Within SOGGA, a Vac_O⁰ center in Lu5Sn3O (Fmmm, No. 69) (simulation box of 36 atoms) is found to have an average DOS within approximately ±0.4 eV of the Fermi level of 0.620 states/eV per atom.
The (100) surface of Tl2MnSnTe4 (I-42m) (8.4 Å film) was studied in HSE (remark: not the ground state), where its magnetic moment equals 0.6 μB/atom.
Within HSE, Ta2NbGa2 (P4/mbm, No. 127) is found to have an average DOS within approximately ±0.2 eV of the Fermi level of 0.258 states/eV per atom.
The (11-20) facet of Cd2Zn3S2Te3 (R3m, No. 160) (t_film = 6.3 Å) was studied in HSE, where its IP equals 6.0 eV.
Within r²SCAN, Zr2Nb2Fe4As3P (Pm) is found to have a volume per atom of 14 Å^3/atom.
Within HSE, CeCuAl (P-62m) (remark: doubtful: it includes the strain energy of another functional's geometry) is found to have a heat of formation of -0.6 eV atom⁻¹.
The (101) facet of Mg2Sn5 (P4/mbm, No. 127) (t_film = 7.7 Å) was studied in r²SCAN, where its work function φ equals 3.9 eV.
A Ga_Al center in Nb6WAl (Pm-3, No. 200) (1 of 4 replaced) was studied in r²SCAN, where its energy of substitution equals -0.1 eV.